First-principles data

Within r²SCAN+D4, monoclinic LiB18N18 (space group C2/m) is found to have a calculated density of 2.34 g cm⁻³, an energy above the convex hull of competing phases of 52 meV/atom and a Fermi-level density of states of 0.15 per eV per atom.
Within r²SCAN, V_Al[0] in tetragonal InAlAs2 (space group P-4m2) (aluminum chemical potential at its upper limit) is found to have a defect formation enthalpy ΔHf of 4.22 eV.
tetragonal LaNiRhGa2 (space group P4/nmm) was studied in r²SCAN, where its calculated density equals 8.14 g cm⁻³, its energy above the convex hull of competing phases equals -8 meV/atom, its E_coh equals 4.69 eV/atom and its Fermi-level density of states equals 0.47 per eV per atom.
Within r²SCAN, a (010) slab of monoclinic Eu4WO7 (space group P21) is found to have an E_surf of 0.94 J m-2.